DFT results

Q: What does r2SCAN+SOC give for an Al1 C1 N1 Nb1(11-20) slab in P3m1, #156 (4.8 Å film) (remark: doubtful: it includes the strain energy of another functional's geometry)?
A: The surface energy σ is 1.7 J/m2.

Task: estimate the BEEF-vdW result for a neutral H interstitial in WB4 in P63/mmc (40-atom cell, W-rich) (remark: doubtful: it includes the strain energy of another functional's geometry).
Answer: energy of formation 1.1 eV

Q: What does r2SCAN give for Ga2 O7 Si2 in C2/m, #12?
A: The a-axis length is 6.279 Å, the unit-cell edge length b is 8.074 Å and the c-axis lattice parameter is 4.669 Å.

Task: estimate the vdW-DF-cx result for an Ir5 Pt1(100) slab in Cmmm, #65 (3.8 Å film).
Answer: workfunction 5.7 eV